DFT results

Task: estimate the OFR2 result for Mg8YAg4 [C2/m].
Answer: density of states within about 0.4 eV of the Fermi level 0.497 states/eV per atom

Q: What does BEEF-vdW give for a Hf-on-La substitution in AlPd$_4$La [Cmmm, orthorhombic] (1 out of 6)?
A: The density of states within about 0.4 eV of the Fermi level is 0.415 states/eV per atom.

Task: estimate the DFT (PBEsol) result for a neutral Ag vacancy in In$_4$AgMg$_5$ [P4/mmm, tetragonal] (40-atom cell, μ$_i$ = μ$_i$(pure element)).
Answer: formation energy 0.73 eV

Task: estimate the r2SCAN+rVV10 result for CoRuSr$_2$Si$_2$ [P$\bar{4}$m2, tetragonal].
Answer: volume 23.8 Å³/atom

Task: estimate the HSE06+D3 result for a sheet of Bi2S2Te [R-3m] (1 layer).
Answer: ionization energy 6.61 eV

Task: estimate the DFT (r2SCAN) result for Ti$_2$GeN [R$\bar{3}$m, rhombohedral].
Answer: lattice constant a 3.032 Å and lattice constant c 19.52 Å

Task: estimate the HISS result for the (0 1 0) surface of Ga$_5$Co$_6$Hf [Cmmm, orthorhombic] (6.1 Å slab).
Answer: net magnetic moment 0.85 μB/atom

Q: What does DFT (r2SCAN) give for the (110) surface of Hf2RhZn [P4/mmm] (9.3 Å film)?
A: The mean distance to the nearest neighbour is 2.743 Å, the distance between the film's outermost nuclei is 7.300 Å and the shortest distance between two atoms is 2.630 Å.